We ran PET-OMat-S (machine-learned potential) on orthorhombic Ag3Au (Pmmn) (+2.4% [010] uniaxial strain) and found that its volume is 18 Å³/atom.

We ran PET-OMat-S (machine-learned potential) on cubic double perovskite Pb2CoTeO6 ((001) plane strained biaxially by +3%) (remark: not the ground state) and found that its energy relative to the unstrained cell is 10.40 meV/atom and its mean in-plane stress, positive in tension is 4.186 GPa.

When trigonal ordered Ga0.5Al0.5As (P3m1) is calculated with DFT (PBEsol) (remark: without LO-TO splitting), the highest zone-center phonon frequency is 355 cm-1.

We ran DFT (PBE) on BaPbRu2O6 (P4/nbm) (remark: doubtful: it includes the strain energy of another functional's geometry) and found that its energy relative to the I-42m order is 6.118 meV/atom.